Q: What does PBEsol+D3(BJ) give for GaAl₂N₂As (space group I4̄m2)?
A: The density of states within about 0.2 eV of the Fermi level is 0.154 states/eV per atom.

Task: estimate the PBEsol+SOC result for LaB6 (space group Pm-3m) (+3% uniaxial strain along [001], other dimensions held).
Answer: density of states within about 0.2 eV of the Fermi level 0.135 states/eV per atom